Simulation summary

- one Al adatom at the triangular-microfaceted B step of the Mg(0001) surface: r²SCAN+rVV10 (remark: this method missed its lab check on metal adatoms; the adatom is metastable, as it's lower once it enters or rearranges the surface) adsorption energy at the step's foot, from the free atom (negative if bound) -3.168 eV
- Au/Au(100), single adatom at a close-packed step: r²SCAN+rVV10 (remark: this method missed its lab check on metal adatoms) adsorption energy at the step's foot, from the free atom (negative if bound) -3.611 eV